Relaxed structures from a DFT study of interstitial B at the Σ5 (310)[001] symmetric tilt grain boundary in fcc Cu; one B atom per 0.20 nm² of boundary, pulled along its normal at 0 K with the lateral lattice held, 40-site bicrystal 3.6 Å across at its narrowest with boundaries 12 Å apart

They can include metastable forms, forms that only their symmetry keeps from distorting, and reference structures, such as a clean host or a free molecule. Many lattices were held, and may come from another functional. Learned potentials proposed many of the starting structures, and made any amorphous part.

A periodic cell (2 B and 40 Cu atoms), relaxed in RPBE with the lattice held, which leaves a tensile stress of 10.1 GPa along z:
42
Lattice="3.6801 0 0 0 5.8187 0 0 0 26.1024" pbc="T T T"
B 2.766 2.517 0
Cu 2.766 4.706 0.031
Cu 0.925 3.147 1.263
Cu 2.765 1.358 1.83
Cu 0.925 5.465 2.455
Cu 2.765 3.736 3.106
Cu 0.925 1.984 3.718
Cu 2.765 0.251 4.336
Cu 0.924 4.331 4.948
Cu 2.765 2.591 5.597
Cu 0.925 0.863 6.22
Cu 2.764 4.946 6.827
Cu 0.924 3.218 7.451
Cu 2.764 1.478 8.1
Cu 0.924 5.557 8.711
Cu 2.764 3.824 9.331
Cu 0.924 2.073 9.942
Cu 2.764 0.345 10.592
Cu 0.924 4.452 11.218
Cu 2.764 2.662 11.788
Cu 0.925 1.107 13.035
B 0.925 3.296 13.05
Cu 2.765 4.949 13.051
Cu 2.765 2.657 14.308
Cu 0.925 4.448 14.882
Cu 2.765 0.344 15.51
Cu 0.925 2.073 16.156
Cu 2.765 3.825 16.768
Cu 0.926 5.559 17.388
Cu 2.766 1.481 17.999
Cu 0.926 3.222 18.648
Cu 2.766 4.952 19.272
Cu 0.926 0.869 19.879
Cu 2.766 2.598 20.502
Cu 0.926 4.339 21.151
Cu 2.766 0.261 21.762
Cu 0.926 1.996 22.383
Cu 2.766 3.746 22.994
Cu 0.926 5.475 23.638
Cu 2.766 1.371 24.268
Cu 0.926 3.162 24.845
Cu 0.926 0.865 26.098

A periodic cell (2 B and 40 Cu atoms), relaxed in RPBE with the lattice held, which leaves a tensile stress of 12.1 GPa along z:
42
Lattice="3.6801 0 0 0 5.8187 0 0 0 26.8208" pbc="T T T"
Cu 0.922 0.825 0.067
Cu 0.922 3.259 1.219
Cu 2.762 1.498 1.917
Cu 0.922 5.577 2.638
Cu 2.762 3.847 3.228
Cu 0.922 2.116 3.832
Cu 2.762 0.381 4.495
Cu 0.922 4.448 5.125
Cu 2.762 2.713 5.778
Cu 0.922 0.988 6.419
Cu 2.763 5.074 7.04
Cu 0.922 3.342 7.675
Cu 2.762 1.602 8.336
Cu 0.922 5.683 8.972
Cu 2.762 3.955 9.591
Cu 0.923 2.203 10.207
Cu 2.763 0.465 10.905
Cu 0.923 4.58 11.564
Cu 2.763 2.816 12.078
Cu 0.923 1.19 12.971
B 0.923 3.355 13.39
Cu 2.762 4.991 13.48
Cu 2.762 2.556 14.628
Cu 0.922 4.317 15.33
Cu 2.762 0.239 16.049
Cu 0.922 1.969 16.641
Cu 2.762 3.701 17.245
Cu 0.922 5.435 17.907
Cu 2.763 1.369 18.537
Cu 0.922 3.104 19.19
Cu 2.762 4.829 19.832
Cu 0.922 0.744 20.452
Cu 2.762 2.476 21.087
Cu 0.922 4.216 21.747
Cu 2.762 0.135 22.384
Cu 0.922 1.863 23.003
Cu 2.762 3.615 23.619
Cu 0.922 5.355 24.318
Cu 2.762 1.24 24.975
Cu 0.922 3.004 25.492
Cu 2.763 4.631 26.381
B 2.762 2.466 26.801

A periodic cell (2 B and 40 Cu atoms), relaxed in RPBE with the lattice held, which leaves a tensile stress of 13.9 GPa along z:
42
Lattice="3.6801 0 0 0 5.8187 0 0 0 27.5393" pbc="T T T"
Cu 0.92 0.843 0.077
Cu 0.92 3.297 1.198
Cu 2.76 1.56 1.965
Cu 0.921 5.622 2.751
Cu 2.76 3.883 3.347
Cu 0.92 2.154 3.943
Cu 2.76 0.421 4.63
Cu 0.92 4.482 5.277
Cu 2.76 2.743 5.943
Cu 0.921 1.015 6.607
Cu 2.76 5.098 7.235
Cu 0.921 3.365 7.887
Cu 2.761 1.624 8.56
Cu 0.92 5.701 9.215
Cu 2.761 3.972 9.852
Cu 0.921 2.223 10.471
Cu 2.761 0.477 11.18
Cu 0.921 4.59 11.89
Cu 2.76 2.83 12.393
Cu 0.92 1.21 13.246
B 0.922 3.369 13.743
Cu 2.762 4.973 13.848
Cu 2.761 2.521 14.97
Cu 0.922 4.258 15.735
Cu 2.762 0.195 16.519
Cu 0.922 1.933 17.115
Cu 2.762 3.662 17.712
Cu 0.922 5.396 18.397
Cu 2.762 1.336 19.046
Cu 0.922 3.073 19.713
Cu 2.761 4.801 20.374
Cu 0.922 0.718 21.003
Cu 2.762 2.451 21.654
Cu 0.921 4.192 22.325
Cu 2.762 0.116 22.983
Cu 0.921 1.844 23.619
Cu 2.761 3.593 24.237
Cu 0.921 5.34 24.947
Cu 2.761 1.226 25.661
Cu 0.921 2.986 26.161
Cu 2.761 4.607 27.01
B 2.761 2.446 27.511

A periodic cell (2 B and 40 Cu atoms), relaxed in RPBE with the lattice held, which leaves a tensile stress of 15.0 GPa along z:
42
Lattice="3.6801 0 0 0 5.8187 0 0 0 28.2577" pbc="T T T"
Cu 0.932 0.883 0.069
Cu 0.93 3.331 1.132
Cu 2.77 1.643 2.009
Cu 0.931 5.685 2.883
Cu 2.771 3.933 3.496
Cu 0.931 2.203 4.074
Cu 2.771 0.469 4.775
Cu 0.931 4.524 5.44
Cu 2.771 2.782 6.115
Cu 0.93 1.05 6.797
Cu 2.771 5.13 7.433
Cu 0.93 3.393 8.095
Cu 2.771 1.65 8.776
Cu 0.931 5.722 9.447
Cu 2.772 3.991 10.098
Cu 0.931 2.242 10.72
Cu 2.772 0.488 11.437
Cu 0.932 4.604 12.213
Cu 2.771 2.842 12.668
Cu 0.931 1.23 13.496
B 0.929 3.378 14.086
Cu 2.771 4.939 14.195
Cu 2.769 2.493 15.256
Cu 0.931 4.178 16.137
Cu 2.771 0.136 17.014
Cu 0.93 1.89 17.627
Cu 2.77 3.62 18.205
Cu 0.931 5.354 18.906
Cu 2.77 1.3 19.572
Cu 0.931 3.042 20.248
Cu 2.77 4.774 20.93
Cu 0.931 0.693 21.565
Cu 2.77 2.43 22.226
Cu 0.93 4.173 22.907
Cu 2.769 0.103 23.579
Cu 0.929 1.834 24.23
Cu 2.769 3.582 24.854
Cu 0.93 5.335 25.568
Cu 2.77 1.22 26.343
Cu 0.93 2.982 26.801
Cu 2.769 4.593 27.627
B 2.77 2.445 28.217

A periodic cell (2 B and 40 Cu atoms), relaxed in RPBE with the lattice held, which leaves a tensile stress of 15.0 GPa along z:
42
Lattice="3.6801 0 0 0 5.8187 0 0 0 28.4373" pbc="T T T"
Cu 0.923 0.879 0.041
Cu 0.933 3.32 1.07
Cu 2.77 1.674 2.018
Cu 0.929 5.717 2.944
Cu 2.769 3.955 3.566
Cu 0.929 2.225 4.123
Cu 2.768 0.493 4.826
Cu 0.928 4.545 5.493
Cu 2.768 2.802 6.166
Cu 0.929 1.07 6.851
Cu 2.77 5.151 7.485
Cu 0.93 3.415 8.143
Cu 2.768 1.671 8.823
Cu 0.928 5.741 9.497
Cu 2.769 4.01 10.146
Cu 0.929 2.262 10.767
Cu 2.768 0.506 11.486
Cu 0.929 4.625 12.274
Cu 2.767 2.865 12.698
Cu 0.927 1.256 13.529
B 0.928 3.398 14.158
Cu 2.771 4.948 14.253
Cu 2.768 2.511 15.275
Cu 0.927 4.15 16.236
Cu 2.769 0.109 17.174
Cu 0.929 1.874 17.793
Cu 2.767 3.603 18.353
Cu 0.928 5.337 19.055
Cu 2.769 1.283 19.723
Cu 0.928 3.028 20.396
Cu 2.769 4.761 21.079
Cu 0.928 0.68 21.716
Cu 2.768 2.417 22.373
Cu 0.929 4.161 23.053
Cu 2.768 0.091 23.729
Cu 0.928 1.821 24.377
Cu 2.767 3.571 24.996
Cu 0.927 5.327 25.72
Cu 2.768 1.207 26.502
Cu 0.927 2.967 26.93
Cu 2.767 4.578 27.76
B 2.771 2.436 28.382
